First-principles data

Compound; Case; Functional; Remark; Relative energy with respect to the wurtzite film [meV per formula unit]
Ca/Si co-substituted AlN in the layered hexagonal phase, kept flat, with cation-site fractions of 8.33% and 8.33%, respectively; clamped to the wurtzite phase's (0001) plane at -2% biaxial strain, one quasi-random Al40Ca4Si4N48 cell; r2SCAN; not checked against measurements; 630.3
layered hexagonal (held flat) AlN with In on 16.7% of the cation sites; clamped to the wurtzite phase's (0001) plane at -3% biaxial strain, one quasi-random Al40In8N48 cell; PBEsol; not checked against measurements; 689.8
Mg/Ta co-substituted AlN in the layered hexagonal phase, kept flat, with cation-site fractions of 16.7% and 8.33%, respectively; clamped to the wurtzite phase's (0001) plane at +3% biaxial strain, one quasi-random Al36Mg8Ta4N48 cell; PBEsol; not checked against measurements; 94.9
Al₀.₆₇Sc₀.₃₃N in the flat-layer P6_3/mmc-type hexagonal structure (planarity imposed), 16.7% of cation sites occupied by B; clamped to the wurtzite phase's (0001) plane at -3% biaxial strain, one quasi-random Al24Sc16B8N48 cell; LDA; not checked against measurements; 245.5